DFT results

alpha-quartz SiO2 (P3221), C on Si's site next to Ga on Si's site, charge -1, C1 symmetry, local vibrational mode: the 2nd highest of 5, in a phonon gap / DFT-r2SCAN / mode kinetic energy fraction on the defect C: 0.51 / squared amplitude of the normalised mass-weighted eigenvector on one O atom at a distance of 1.42 Å from the defect C: 0.12 / squared amplitude of the normalised mass-weighted eigenvector on one O atom at a distance of 1.43 Å from the defect C: 0.11 / mode kinetic energy fraction on the larger contributor of 2 nearby Si atoms: 0.04 / squared amplitude of the normalised mass-weighted eigenvector on one O atom at a distance of 1.33 Å from the defect C: 0.03 / squared amplitude of the normalized mass-weighted eigenvector on a nearby Si atom (smaller value of 2 such atoms): 0.02
elemental silicon, O_i–Pt_Si center, charge -1, Cs symmetry, local vibrational mode: the 2nd highest of 2, mostly of atoms other than the defect's O / DFT-r2SCAN / squared amplitude of the normalized mass-weighted eigenvector on a Si atom 1.61 Å from the defect O: 0.50 / squared amplitude of the normalized mass-weighted eigenvector on a Si atom 1.62 Å from the defect O: 0.47
4H-carborundum (P63mc), H_i–Al_Si center, 4H polytype, charge 0, Cs symmetry, local vibrational mode: the highest of 4, mainly a stretch of C-H / DFT-r2SCAN / mode kinetic energy fraction on the defect H: 0.93 / squared amplitude of the normalized mass-weighted eigenvector on a C atom 1.10 Å from the defect H: 0.07 / angle of the mode eigenvector to the crystallographic c axis at the defect's hydrogen atom: 23 deg
monoclinic HfO2 (P21/c), interstitial N next to interstitial N, charge +4, Ci symmetry, local vibrational mode: the 5th highest of 5, shared by the defect's N and N / DFT-r2SCAN (remark: may lie within the host's longitudinal optical band) / E_kin(atom)/E_kin(mode) for the other of the two N atoms in the defect: 0.41 / KE(N)/KE(mode) for one of the defect's two N atoms: 0.41 / KE(O)/KE(mode) for O at 1.42 Å from defect N (higher ratio of 2 such atoms): 0.04 / proportion of the vibrational mode's kinetic energy carried by an O neighbour 1.42 Å away from the N of the defect (lesser share of 2 such neighbours): 0.04 / KE(O)/KE(mode) for O at 1.41 Å from defect N (higher ratio of 2 such atoms): 0.04 / proportion of the vibrational mode's kinetic energy carried by an O neighbour 1.41 Å away from the N of the defect (lesser share of 2 such neighbours): 0.04